Simulation summary

| crystal | symmetry | system | functional | remark | result |
|---|---|---|---|---|---|
| clean Si0.5Ge0.5(001)-2×1 | - | band of the Si-H stretch of SiH bonded to two Ge and Si (one mode per cell) at the reacting site after the step Si2H6(g) → Si2H5* + H* (at the two atoms of one dimer (bare Si and bare Si)), 2.5 nm² cell | r2SCAN+rVV10 | the product may have lower forms | mean length of the stretching bonds 1.493 Å; Cartesian force constant between the bond's two atoms (along the bond) 16.1 eV/Å² |
| Ni(dmap)2 adsorbed on Ni/Si-terminated NiSi(111) precovered with 5.2 Cl per nm² | - | 1.54 nm² cell, dmap: 1-dimethylamino-2-propoxide | optB88-vdW//rev-vdW-DF2 | the same calculation in rev-vdW-DF2 missed its lab check on clean surfaces; the layer rearranges into a higher form than its reference, and a lower one may exist; the search may have missed a lower arrangement of the layer | adsorption energy (negative if bound) -2.96 eV |
| lead zirconium titanium oxide Pb2ZrTiO6 | R3m | Co_i defect | G0W0 from r2SCAN + r2SCAN relaxation energies | a lower state may be missing; less sure for a partly filled d or f shell; the carriers may be the host's own; a charge may not be stable; the host's gap is unsure; not converged with the cell's size; not checked against measurements | transition level above valence band (0/-1) 3.56 eV |
| Pt | Fm-3m | in shear on (110) along [1-10], other stresses relaxed | r2SCAN | a lower, probably false magnetic state was set aside; past the first instability in r2SCAN | strain energy (at 21% shear strain) 54.3 meV/atom; strain energy (at 22.8% shear strain) 61.5 meV/atom; strain energy (at 24.5% shear strain) 68.5 meV/atom |
| a-In-Zn-O (cation ratio In:Zn = 2:1) | - | In atom (with a share of the trapped electrons; neighbours O at 2.20, 2.23, 2.25 and 2.28 Å; nearest metal Zn at 2.56 Å; 2.7 Å from the defect) at interstitial H (charge -1; as a hydroxyl; nearest metals Zn at 2.5 Å, Zn at 2.7 Å, In at 2.7 Å, In at 3.0 Å and In at 3.0 Å) | r2SCAN | a learned potential made the glass; the structure isn't a minimum in HSE06; it may ionize in a larger cell; metals trap two of the electrons, and in HSE06 such forms are almost never as stable as charge +1; includes a lasting rearrangement of the glass | gain of s electrons in the atom's sphere (relative to the same atom without the defect) 0.15 |
| amorphous InGaZnO_x (In/Ga/Zn molar ratio 3/1/2) | - | O atom (bonded to 3 In and 1 Ga; 2.87 Å from the defect) at interstitial H (charge -1; as a hydroxyl; nearest metals Ga at 2.4 Å, Ga at 2.5 Å, In at 2.6 Å, In at 2.7 Å and Zn at 3.2 Å) | r2SCAN | not checked against measurements; a learned potential made the glass; it may ionize in a larger cell; metals trap two of the electrons, and in HSE06 such forms are almost never as stable as charge +1; without the cell's charged background, about 0.2 eV higher per unit of positive charge; with the core hole its sign may differ | initial-state O 1s binding-energy shift (relative to its element's mean in the defect-free film) 0.18 eV; initial-state O 1s binding-energy shift (relative to the same atom without the defect) 0.01 eV |
| 4H-CSi | P6_3mc | nearest-neighbor Be_Si–Ge_Si pair, 4H polytype, charge -1, spin 1/2, on the hexagonal site of Si and the hexagonal site of Si, about C1 symmetry, nucleus: Si with 4 C at 1.86 to 1.90 Å, 1.86 Å from the atom with the most spin | DD-PBE0 on HSE06 geometries | - | net spin on the atom (in its Voronoi cell) 0.008 electrons |
| monoclinic ZrO2 | P21/c | Au on Zr's site, charge +2, spin 1/2, about C1 symmetry, nucleus: O with 1 Au at 2.04 Å and 3 Zr at 2.19 to 2.42 Å, 2.71 Å from the atom with the most spin | PBEsol on HSE06 geometries | - | isotropic ¹⁷O hyperfine coupling a -1.96 MHz; axial ¹⁷O hyperfine coupling b (A∥ = a + 2b) -5.09 MHz; quadrupole coupling eQVzz/h of ¹⁷O -7.58 MHz; net spin on the atom (in its Voronoi cell) 0.030 electrons |